Relaxed structures from a DFT study of As on Ga's site at the P core of the 30° Shockley partial in GaP (F-43m)

They can include metastable forms and reference structures, such as a clean host or a free molecule. Learned potentials proposed many of the starting structures, and made any amorphous part.

The defect in the dipole's cell (AsGa287P288), relaxed in r2SCAN:
576
Lattice="20.6184 -18.908 0.9328 19.5518 18.908 -0.8187 0 0 15.4207" pbc="T T T"
P 12.011 9.038 -0.344
P 16.525 5.886 -0.174
Ga 25.432 6.679 -0.187
P 25.389 9.034 -0.181
Ga 14.254 9.82 -0.221
Ga 27.58 9.877 -0.24
P 14.277 12.187 -0.195
P 21.071 2.744 -0.066
Ga 16.591 3.528 -0.112
Ga 23.288 3.533 -0.088
P 23.217 5.889 -0.137
Ga 18.757 6.668 -0.14
P 18.727 9.028 -0.15
Ga 20.953 9.811 -0.141
P 20.943 12.172 -0.105
Ga 16.517 12.969 -0.119
Ga 23.161 12.955 -0.123
P 23.196 15.315 -0.058
Ga 14.618 0.37 0.042
Ga 21.186 0.387 0.043
P 16.585 15.331 -0.037
Ga 18.826 16.132 -0.009
P 12.463 -0.499 0.126
Ga 25.834 -2.74 0.228
Ga 12.506 -2.884 0.25
As 10.261 -6.23 0.392
P 30.426 -3.447 0.389
Ga 30.408 -5.834 0.481
P 10.336 -3.872 0.451
P 7.83 -6.701 0.726
Ga 5.846 -2.794 0.705
Ga 32.692 -2.697 0.829
P 5.906 -0.42 0.83
Ga 3.758 0.422 0.935
P 39.641 -0.407 1.065
Ga 37.438 0.397 1.12
P 32.867 -0.35 1.23
P 4.06 2.769 1.156
Ga 6.335 3.524 1.219
P 6.388 5.89 1.316
Ga 33.164 3.615 1.438
P 33.201 5.967 1.469
Ga 8.64 6.653 1.497
P 9.222 -0.682 1.612
P 10.98 2.664 1.62
P 30.953 2.9 1.61
Ga 28.756 6.751 1.616
P 28.734 9.102 1.641
Ga 10.893 9.856 1.558
Ga 13.206 3.512 1.729
P 13.155 5.877 1.657
P 26.559 5.913 1.73
Ga 15.393 6.669 1.739
P 15.376 9.032 1.72
P 17.721 2.743 1.839
P 24.408 2.753 1.842
Ga 26.617 3.55 1.781
P 19.875 5.883 1.797
Ga 22.098 6.666 1.791
P 22.056 9.022 1.787
Ga 17.611 9.816 1.776
Ga 24.272 9.808 1.759
P 17.619 12.179 1.812
P 24.173 12.16 1.835
Ga 19.847 12.967 1.836
P 28.89 -0.384 1.884
Ga 24.54 0.393 1.937
Ga 19.946 3.527 1.85
P 19.907 15.329 1.913
Ga 22.133 16.128 1.899
P 15.651 -0.404 2.026
P 22.329 -0.401 1.971
Ga 11.301 0.333 1.981
Ga 17.863 0.39 1.985
P 18.011 -16.141 2.119
Ga 20.234 -15.344 2.088
P 20.243 -3.542 2.1
Ga 15.788 -2.758 2.118
Ga 22.466 -2.757 2.105
P 20.299 -12.983 2.158
Ga 15.867 -12.177 2.214
Ga 22.53 -12.198 2.17
P 15.875 -9.821 2.231
P 22.556 -9.836 2.195
Ga 24.791 -9.054 2.241
Ga 18.097 -9.043 2.191
P 18.085 -6.685 2.173
P 24.786 -6.691 2.214
Ga 13.632 -5.909 2.223
Ga 20.305 -5.901 2.162
P 13.579 -3.562 2.215
P 26.978 -3.534 2.197
Ga 29.208 -2.704 2.24
Ga 30.941 0.64 2.242
Ga 27.02 -5.896 2.287
Ga 9.164 -2.978 2.313
P 29.28 -9.872 2.389
Ga 11.411 -9.055 2.362
P 11.411 -6.685 2.45
P 31.531 -6.67 2.443
Ga 6.79 -5.943 2.636
P 6.927 -3.606 2.6
Ga 7.221 0.358 2.638
Ga 33.781 -5.911 2.655
P 33.836 -3.547 2.738
Ga 36.1 -2.776 2.831
P 2.73 -0.41 2.868
Ga 0.532 0.402 2.922
P 36.337 -0.416 3.03
Ga 34.144 0.368 3.125
P 7.504 2.685 3.134
P 34.247 2.761 3.322
Ga 32.095 6.732 3.417
Ga 9.781 3.429 3.473
P 9.774 5.822 3.455
P 29.855 6.033 3.543
P 12.011 9.037 3.512
Ga 29.886 3.708 3.55
Ga 12.01 6.656 3.559
Ga 14.252 9.825 3.636
Ga 27.62 9.844 3.595
P 14.347 2.734 3.7
P 27.728 2.765 3.7
Ga 16.585 3.524 3.748
P 16.521 5.883 3.683
P 23.225 5.892 3.715
Ga 18.754 6.667 3.718
Ga 25.443 6.686 3.665
P 18.725 9.027 3.708
P 25.406 9.044 3.668
Ga 20.951 9.814 3.721
P 14.269 12.193 3.665
Ga 16.509 12.971 3.743
Ga 27.805 0.381 3.828
P 21.075 2.744 3.786
Ga 23.289 3.533 3.764
P 20.922 12.176 3.772
Ga 23.128 12.97 3.77
P 16.568 15.332 3.829
P 23.232 15.335 3.805
P 19.006 -0.403 3.904
P 25.609 -0.401 3.904
Ga 14.475 0.385 3.925
Ga 21.213 0.387 3.889
Ga 18.806 16.13 3.853
P 21.333 -16.139 4.009
Ga 23.571 -15.342 4.021
P 16.905 -3.551 4.043
Ga 19.12 -2.76 4.017
P 12.231 -0.427 4.033
Ga 16.904 -15.346 4.062
P 16.965 -12.981 4.125
P 23.644 -12.982 4.101
Ga 19.187 -12.195 4.093
P 19.206 -9.833 4.116
Ga 21.434 -9.049 4.118
P 14.741 -6.699 4.143
P 21.423 -6.689 4.098
Ga 16.961 -5.909 4.096
Ga 23.653 -5.907 4.126
P 23.595 -3.548 4.055
Ga 12.438 -2.777 4.131
Ga 25.823 -2.752 4.091
Ga 25.887 -12.207 4.164
P 25.921 -9.838 4.181
Ga 14.763 -9.052 4.168
P 28.177 -6.669 4.239
P 30.442 -3.443 4.239
P 12.544 -9.829 4.255
Ga 28.163 -9.049 4.289
Ga 10.22 -5.883 4.34
Ga 30.414 -5.832 4.333
P 10.215 -3.508 4.336
P 8.023 -6.71 4.466
Ga 5.908 -2.779 4.572
P 6.176 -0.419 4.647
Ga 32.73 -2.729 4.671
Ga 31.01 0.635 4.724
Ga 3.931 0.398 4.759
P 39.578 -0.408 4.937
Ga 37.377 0.399 5.004
P 4.087 2.76 5.002
P 33.059 -0.407 5.073
Ga 6.348 3.521 5.057
P 6.396 5.89 5.158
Ga 33.186 3.616 5.273
P 33.208 5.965 5.324
Ga 8.645 6.655 5.344
P 30.988 2.881 5.428
Ga 10.892 9.86 5.412
P 10.943 2.667 5.503
P 13.147 5.871 5.518
Ga 28.751 6.745 5.498
P 28.735 9.088 5.507
Ga 13.193 3.502 5.596
Ga 26.607 3.549 5.617
P 26.553 5.911 5.586
Ga 15.389 6.665 5.596
Ga 22.106 6.67 5.643
P 15.374 9.029 5.575
P 22.07 9.028 5.64
Ga 17.61 9.814 5.633
Ga 24.289 9.81 5.609
P 29.068 -0.335 5.729
P 17.729 2.745 5.691
P 24.4 2.75 5.698
Ga 19.952 3.529 5.704
P 19.883 5.887 5.65
P 17.613 12.176 5.672
P 24.267 12.166 5.655
Ga 19.836 12.969 5.704
Ga 22.135 16.139 5.745
P 15.674 -0.409 5.822
P 22.305 -0.405 5.841
Ga 17.879 0.39 5.807
Ga 24.507 0.391 5.817
P 19.909 15.331 5.763
Ga 20.223 -15.343 5.945
P 17.997 -16.141 5.977
P 20.296 -12.982 6.013
Ga 22.527 -12.192 6.026
P 22.558 -9.831 6.048
Ga 18.096 -9.044 6.047
P 18.076 -6.686 6.026
Ga 20.3 -5.903 6.016
P 13.578 -3.572 6.03
P 20.237 -3.545 5.959
P 27.001 -3.517 6.048
Ga 15.783 -2.766 5.96
Ga 22.46 -2.761 5.963
Ga 11.174 0.36 6.039
Ga 15.872 -12.178 6.067
P 15.874 -9.823 6.089
Ga 24.795 -9.049 6.096
P 24.799 -6.684 6.065
Ga 13.616 -5.93 6.072
Ga 27.034 -5.884 6.139
Ga 29.237 -2.672 6.087
P 29.281 -9.871 6.241
Ga 11.415 -9.079 6.189
P 11.402 -6.733 6.174
P 31.527 -6.667 6.3
Ga 6.93 -5.971 6.425
Ga 9.143 -2.882 6.385
Ga 33.774 -5.906 6.521
P 6.937 -3.623 6.477
P 33.822 -3.542 6.618
Ga 36.082 -2.763 6.699
P 2.759 -0.399 6.662
Ga 0.555 0.405 6.731
Ga 7.076 0.411 6.694
P 36.267 -0.399 6.928
Ga 34.057 0.425 7.048
P 7.46 2.737 7.014
P 9.152 -0.591 7.062
P 34.236 2.79 7.189
Ga 9.756 3.461 7.346
P 9.765 5.843 7.315
Ga 32.092 6.729 7.273
Ga 29.894 3.603 7.387
P 29.873 5.962 7.392
Ga 12.007 6.665 7.416
P 12.01 9.043 7.367
P 27.711 2.781 7.546
P 16.532 5.895 7.537
Ga 25.44 6.677 7.523
P 25.408 9.035 7.524
Ga 14.253 9.823 7.491
Ga 27.619 9.835 7.453
P 14.271 12.189 7.519
Ga 27.884 0.427 7.622
P 14.374 2.739 7.553
P 21.072 2.744 7.645
Ga 16.599 3.539 7.599
Ga 23.289 3.533 7.622
P 23.222 5.891 7.572
Ga 18.763 6.675 7.572
P 18.734 9.033 7.562
Ga 20.961 9.817 7.573
P 20.959 12.177 7.613
Ga 16.508 12.972 7.598
Ga 23.182 12.96 7.597
P 25.671 -0.389 7.73
P 16.582 15.333 7.676
P 23.203 15.32 7.655
Ga 18.821 16.136 7.705
P 12.473 -0.447 7.842
P 18.97 -0.4 7.768
Ga 14.629 0.394 7.756
Ga 21.185 0.386 7.753
P 21.339 -16.137 7.856
Ga 16.904 -15.344 7.924
Ga 23.578 -15.343 7.866
P 23.646 -12.983 7.949
Ga 19.189 -12.196 7.949
P 21.441 -6.688 7.941
Ga 16.955 -5.904 7.949
P 16.893 -3.544 7.899
P 23.606 -3.542 7.906
Ga 19.11 -2.757 7.873
Ga 25.835 -2.742 7.937
P 16.967 -12.982 7.98
Ga 25.891 -12.213 8.014
P 19.213 -9.835 7.967
P 25.921 -9.843 8.035
Ga 14.754 -9.049 8.024
Ga 21.44 -9.048 7.972
P 14.734 -6.691 7.998
Ga 23.666 -5.902 7.975
Ga 12.494 -2.813 7.976
P 12.532 -9.823 8.112
Ga 28.162 -9.052 8.144
P 28.172 -6.672 8.096
Ga 10.314 -6.063 8.141
P 30.426 -3.446 8.1
Ga 30.408 -5.834 8.192
P 10.345 -3.746 8.161
P 8.065 -6.732 8.316
Ga 5.855 -2.789 8.418
Ga 32.691 -2.695 8.54
P 5.903 -0.412 8.543
Ga 3.755 0.426 8.648
P 39.639 -0.404 8.777
Ga 37.436 0.399 8.832
P 32.866 -0.347 8.941
P 4.057 2.774 8.867
Ga 6.327 3.542 8.931
P 6.385 5.903 9.028
Ga 33.167 3.608 9.149
P 33.206 5.955 9.18
Ga 8.639 6.658 9.209
P 9.214 -0.601 9.325
P 10.987 2.693 9.333
P 30.951 2.903 9.327
Ga 28.761 6.743 9.331
Ga 10.892 9.859 9.27
Ga 13.214 3.528 9.44
P 13.16 5.89 9.368
P 26.562 5.911 9.442
Ga 15.398 6.677 9.45
P 15.38 9.039 9.43
P 28.745 9.088 9.359
P 17.727 2.748 9.549
Ga 26.618 3.548 9.491
P 19.885 5.891 9.507
Ga 22.109 6.675 9.501
P 22.078 9.034 9.495
Ga 17.615 9.821 9.486
Ga 24.301 9.816 9.464
P 17.623 12.182 9.522
P 24.298 12.174 9.503
Ga 19.851 12.97 9.544
P 28.89 -0.383 9.596
Ga 24.542 0.394 9.647
P 24.41 2.753 9.553
Ga 19.951 3.533 9.561
P 19.908 15.332 9.623
Ga 22.135 16.132 9.608
P 15.657 -0.401 9.734
P 22.331 -0.399 9.68
Ga 11.309 0.37 9.697
Ga 17.868 0.393 9.696
P 18.01 -16.14 9.83
Ga 20.233 -15.343 9.799
P 20.249 -3.541 9.805
Ga 15.789 -2.76 9.83
Ga 22.47 -2.756 9.813
P 20.299 -12.982 9.869
Ga 15.871 -12.184 9.92
Ga 22.53 -12.197 9.881
P 15.884 -9.83 9.933
P 22.556 -9.835 9.905
Ga 18.104 -9.046 9.895
P 18.118 -6.688 9.85
P 24.787 -6.691 9.923
Ga 13.632 -5.926 9.942
Ga 20.328 -5.9 9.856
P 13.584 -3.566 9.914
P 26.978 -3.533 9.907
Ga 24.791 -9.054 9.951
Ga 27.021 -5.896 9.997
Ga 9.189 -2.888 10.014
Ga 29.208 -2.703 9.951
Ga 30.94 0.643 9.956
P 29.279 -9.868 10.101
Ga 11.426 -9.073 10.071
P 11.419 -6.727 10.065
P 31.528 -6.668 10.156
Ga 6.968 -5.959 10.272
P 6.974 -3.606 10.288
Ga 7.214 0.388 10.346
Ga 33.776 -5.908 10.368
P 33.833 -3.545 10.45
Ga 36.097 -2.773 10.543
P 2.729 -0.407 10.581
Ga 0.531 0.405 10.634
P 36.335 -0.414 10.742
Ga 34.143 0.37 10.839
P 7.499 2.706 10.845
P 34.248 2.761 11.038
Ga 32.105 6.73 11.126
Ga 9.779 3.436 11.188
P 9.774 5.827 11.169
P 12.012 9.039 11.224
Ga 29.886 3.719 11.268
P 29.859 6.047 11.265
Ga 12.011 6.659 11.271
Ga 14.252 9.826 11.346
Ga 27.64 9.856 11.311
P 14.352 2.74 11.409
P 27.73 2.771 11.413
P 16.525 5.888 11.393
P 23.233 5.899 11.427
Ga 18.758 6.672 11.426
Ga 25.451 6.694 11.377
P 18.733 9.032 11.414
P 25.423 9.052 11.38
Ga 20.961 9.818 11.424
P 14.269 12.195 11.374
Ga 23.183 12.967 11.435
Ga 27.806 0.385 11.54
P 21.08 2.75 11.497
Ga 16.589 3.529 11.457
Ga 23.295 3.539 11.475
P 20.961 12.181 11.457
Ga 16.51 12.972 11.451
P 16.568 15.333 11.539
P 23.247 15.333 11.502
P 19.014 -0.395 11.614
P 25.611 -0.398 11.614
Ga 14.482 0.39 11.631
Ga 21.22 0.394 11.598
Ga 18.806 16.132 11.562
P 21.332 -16.136 11.721
Ga 23.57 -15.341 11.735
P 16.926 -3.546 11.747
Ga 19.133 -2.751 11.724
P 12.241 -0.423 11.737
Ga 16.904 -15.345 11.774
P 16.965 -12.98 11.837
P 23.642 -12.981 11.814
Ga 19.187 -12.193 11.804
P 19.207 -9.831 11.826
Ga 21.435 -9.047 11.828
P 14.848 -6.703 11.796
P 21.426 -6.686 11.806
Ga 17.034 -5.903 11.773
Ga 23.655 -5.906 11.836
P 23.596 -3.546 11.765
Ga 12.456 -2.774 11.829
Ga 25.824 -2.75 11.801
Ga 25.886 -12.204 11.88
P 25.919 -9.836 11.895
Ga 14.782 -9.052 11.87
P 12.566 -9.84 11.96
Ga 28.161 -9.047 12.002
P 28.173 -6.668 11.952
Ga 10.308 -5.899 11.98
Ga 30.411 -5.831 12.046
P 10.236 -3.515 12.02
P 30.44 -3.442 11.951
P 8.09 -6.698 12.193
Ga 5.926 -2.791 12.256
P 6.184 -0.427 12.347
Ga 32.728 -2.727 12.383
Ga 31.01 0.638 12.437
Ga 3.938 0.395 12.469
P 39.577 -0.407 12.648
Ga 37.377 0.401 12.715
P 4.09 2.757 12.713
P 33.058 -0.406 12.786
Ga 6.35 3.519 12.775
P 6.397 5.888 12.874
Ga 33.186 3.622 12.989
P 33.21 5.971 13.042
P 30.989 2.885 13.141
Ga 8.644 6.655 13.058
Ga 10.892 9.859 13.124
P 10.94 2.649 13.215
P 13.145 5.864 13.228
Ga 28.763 6.797 13.218
P 28.761 9.157 13.241
Ga 13.189 3.493 13.306
Ga 26.615 3.566 13.328
P 26.567 5.933 13.3
Ga 15.387 6.662 13.305
P 15.375 9.027 13.283
P 22.068 9.028 13.348
Ga 17.611 9.813 13.339
Ga 24.287 9.808 13.315
P 29.068 -0.333 13.441
P 17.732 2.75 13.401
P 24.407 2.76 13.409
Ga 19.955 3.533 13.414
P 19.883 5.889 13.36
Ga 22.106 6.671 13.353
P 17.625 12.176 13.372
P 24.257 12.161 13.351
Ga 19.853 12.967 13.392
Ga 22.142 16.133 13.445
P 15.685 -0.398 13.529
Ga 17.888 0.398 13.517
Ga 24.512 0.398 13.528
P 19.915 15.329 13.466
P 22.31 -0.399 13.552
P 17.997 -16.138 13.689
Ga 20.223 -15.341 13.657
P 20.294 -12.98 13.726
Ga 22.525 -12.19 13.739
P 11.637 -6.684 13.703
P 18.09 -6.68 13.738
Ga 13.782 -5.908 13.702
Ga 20.309 -5.9 13.73
P 13.619 -3.564 13.72
P 20.243 -3.541 13.67
Ga 22.464 -2.756 13.674
Ga 15.812 -2.749 13.664
Ga 11.175 0.333 13.745
Ga 15.873 -12.173 13.78
P 15.879 -9.818 13.802
P 22.556 -9.828 13.761
Ga 18.1 -9.039 13.759
Ga 24.793 -9.047 13.81
P 24.793 -6.682 13.781
P 27 -3.515 13.76
Ga 29.236 -2.671 13.799
Ga 11.46 -9.013 13.871
Ga 27.029 -5.883 13.852
P 29.281 -9.871 13.953
P 31.527 -6.667 14.011
Ga 6.912 -5.972 14.136
Ga 9.15 -2.959 14.069
Ga 33.776 -5.907 14.231
P 6.928 -3.63 14.18
P 33.822 -3.543 14.328
Ga 36.083 -2.763 14.409
P 2.763 -0.403 14.369
Ga 0.559 0.403 14.44
Ga 7.095 0.376 14.4
P 36.266 -0.399 14.639
P 7.469 2.711 14.722
P 9.166 -0.665 14.768
Ga 34.057 0.427 14.76
P 34.236 2.793 14.902
P 9.766 5.834 15.025
Ga 32.089 6.757 14.985
Ga 9.758 3.449 15.056
Ga 29.894 3.614 15.096
P 29.875 5.976 15.102
Ga 12.007 6.659 15.126
Ga 27.884 0.432 15.332
P 14.364 2.719 15.263
P 27.713 2.787 15.257
P 25.671 -0.386 15.441
P 18.972 -0.398 15.479
P 21.341 -16.139 15.566
Ga 16.904 -15.341 15.636
Ga 23.58 -15.345 15.577
P 16.899 -3.541 15.611
P 23.605 -3.54 15.619
Ga 19.115 -2.754 15.584
P 16.965 -12.978 15.695
P 23.646 -12.984 15.659
Ga 19.187 -12.192 15.662
Ga 25.892 -12.216 15.727
P 19.21 -9.83 15.683
P 25.92 -9.845 15.747
Ga 14.759 -9.037 15.736
Ga 21.437 -9.046 15.686
P 14.753 -6.679 15.706
P 21.429 -6.685 15.665
Ga 16.97 -5.901 15.668
Ga 23.658 -5.901 15.692
P 12.528 -9.787 15.82
P 28.171 -6.672 15.807
Ga 28.161 -9.053 15.855
